{"compound": "intermetallic MgLi3", "space_group": "Pm-3m", "system": "lithium-site aluminum, 1/24 substitution", "method": "DFT (PBEsol)", "lattice constant a [Å]": 4.275, "mean distance from the doped site to its 12 nearest neighbours [Å]": 2.958, "change in volume per atom [%]": -1.813}
{"compound": "gold cobalt oxide (AuCoO2)", "space_group": "P63/mmc", "system": "cobalt-site zinc, 1/8 substitution", "method": "r2SCAN meta-GGA", "lattice constant a [Å]": 2.908, "lattice constant c [Å]": 12.10, "mean distance from the doped site to its 6 nearest neighbours [Å]": 2.022, "change in volume per atom [%]": 1.106}
{"compound": "Al3TaLaSr3O12", "space_group": "Amm2", "method": "r2SCAN meta-GGA", "lattice constant a [Å]": 3.884, "lattice constant b [Å]": 10.85, "lattice constant c [Å]": 10.89}
{"compound": "Ge3Te4", "space_group": "R-3m", "system": "germanium-site lead (site 1 of 2), 1/12 substitution", "method": "r2SCAN+rVV10", "remark": "doubtful: the k-mesh, or the interpolation on it, may be too coarse", "lattice constant a [Å]": 4.115, "lattice constant c [Å]": 39.49, "change in volume per atom [%]": 2.139}
{"compound": "tungsten manganese boride (W2MnB2)", "space_group": "P4/mbm", "system": "manganese-site rhenium, 1/6 substitution", "method": "r2SCAN meta-GGA", "remark": "not the ground state", "lattice constant a [Å]": 5.827, "lattice constant c [Å]": 3.157, "mean distance from the doped site to its 4 nearest neighbours [Å]": 2.349, "change in volume per atom [%]": 0.896}
{"compound": "calcium aluminum selenide (Ca2Al2Se5)", "space_group": "P-3m1", "method": "r2SCAN+D3(BJ)", "lattice constant a [Å]": 4.000, "lattice constant c [Å]": 16.65}
{"compound": "KHTe", "space_group": "P1", "system": "Se substituting for Te (3-fold site), 16.7% Se", "method": "DFT (PBEsol)", "lattice constant a [Å]": 5.535, "lattice constant b [Å]": 5.579, "lattice constant c [Å]": 6.007, "mean distance from the doped site to its 3 nearest neighbours [Å]": 2.819}
{"compound": "FeAg2SiS4", "space_group": "Pc", "system": "silicon-site bismuth, 1/4 substitution", "method": "r2SCAN meta-GGA", "lattice constant a [Å]": 6.543, "lattice constant b [Å]": 6.695, "lattice constant c [Å]": 10.12, "mean distance from the doped site to its 4 nearest neighbours [Å]": 2.650, "change in volume per atom [%]": 3.642}